First-principles data

formula; symmetry; system; measured; method; remark; result
Pb4S2SeTe; Pmmm; -; -; SevenNet-0 (machine-learned potential); without LO-TO splitting; highest zone-center phonon 185 cm⁻¹
Cd2Bi2S4IBr; Cm; biaxial ε_∥ = +1.2%, (001) plane; -; PBEsol; -; computed smallest direct gap 1.660 eV
La2FeAlO6; P4/mmm; pressurized to 10 GPa; -; BLYP; doubtful; magnetic moment 0.21 μB per atom
LiNO3; R-3c; +1% uniaxial strain along [11-20], other dimensions held; -; PET-MAD-S 1.6 (machine-learned potential); -; "energy relative to the unstrained cell 0.326 meV/atom; uniaxial stress, positive in tension 1.042 GPa"
tetragonal PbTiO3; P4mm; -; -; GW (G0W0@PBE); -; computed smallest direct gap 3.940 eV
α-Ti; P63/mmc; uniaxially strained by +2.25% along [0001]; -; GFN1-xTB (tight binding); -; lowest optical phonon at the zone centre (negative if imaginary) 146.7 cm⁻¹
ScAlN2; I41/amd; -; -; TPSS; doubtful: it includes the strain energy of another functional's geometry; formation energy -1.56 eV per atom
ordered Sn0.4Si0.6; Imm2; biaxial ε_∥ = -1%, (100) plane; -; LDA; -; volume 24.7 Å³ per atom
In3GaPSb3; Pmm2; -; -; PBEsol; -; "lattice constant a 4.421 Å; lattice constant b 4.427 Å; lattice constant c 12.52 Å; density 5.490 g/cm³; mean distance to the nearest neighbour 2.671 Å; shortest distance from P to its first shell of neighbours 2.606 Å"
In3Ga2AlSb6; Cm; -; -; PBEsol; -; volume 31.7 Å³ per atom
thortveitite-type In2Si2O7; -; biaxial ε_∥ = +2%, (001) plane; -; GW (G0W0@PBE); -; computed band gap 4.75 eV
CuSnZn2O4; C2/m; -; -; SevenNet-l3i5 (machine-learned potential); -; bulk modulus 67 GPa
CuAsCl4; C2/m; -; -; PBE+D3(BJ); -; "density 3.390 g/cm³; mean distance to the nearest neighbour 2.485 Å; lattice constant a 11.77 Å; lattice constant b 3.593 Å; lattice constant c 6.532 Å; β of the conventional cell 96.20 °"
Cs2CdSe2O6; R-3m; -; -; MS2; doubtful; hole mass (harmonic mean over directions) 1.997 m_e
Cs2PbGeBr6; Fm-3m; -; -; r2SCAN; -; formation energy -1.46 eV per atom
MnFe; P4/mmm; -; -; r2SCAN+rVV10; doubtful; formation energy 0.58 eV per atom
anatase-type ZrO2; -; -; ZrO2 (monoclinic, P21/c): highest zone-centre phonon = 757 cm⁻¹ (highest Raman-active mode, Raman spectroscopy); PBEsol; without LO-TO splitting; highest zone-center phonon 618 cm⁻¹
Co3Cu; C2/m; -; -; MACE-MPA-0 (machine-learned potential); -; "shear modulus (Hill average) 88.25 GPa; Young's modulus (Hill average) 228.2 GPa; Poisson's ratio (Hill average) 0.293; longitudinal speed of sound in a polycrystal 5.818 km/s; transverse speed of sound in a polycrystal 3.148 km/s; elastic Debye temperature 467.4 K"
ordered Ga0.4Al0.6As; R3m; biaxial ε_∥ = -1.5%, (10-10) plane; -; PBE; -; "lattice constant a 4.072 Å; lattice constant c 48.93 Å; density 4.272 g/cm³; mean distance to the nearest neighbour 2.459 Å; shortest distance from Al to its first shell of neighbours 2.455 Å; longest distance from Al to its first shell of neighbours 2.479 Å"
CdSiAs2; I-42d; lattice parameters set to ZnSiAs2 values; -; r2SCAN; -; hole mass (harmonic mean over directions) 0.212 m_e
CoNiAl2; P4/mmm; -; -; LDA; -; "density of states within about 0.2 eV of the Fermi level 0.649 states/eV per atom; mean Fermi velocity 3.557 10⁵ m/s; spin polarisation near the Fermi level 5.43 %; largest spin moment on one atom 0.219 μB"
IrPt3Ge2Si2; Pm; -; -; MACE-MPA-0 (machine-learned potential); -; lowest optical phonon at the zone centre (negative if imaginary) 42.97 cm⁻¹
AlNbN2; R-3m; -; -; MACE-MPA-0 (machine-learned potential); -; lowest optical phonon at the zone centre (negative if imaginary) 146.7 cm⁻¹
FeNi6Al; P4/mmm; -; -; r2SCAN+rVV10; -; "density of states within about 0.2 eV of the Fermi level 0.532 states/eV per atom; spin polarisation near the Fermi level -52.77 %; largest spin moment on one atom 3.216 μB"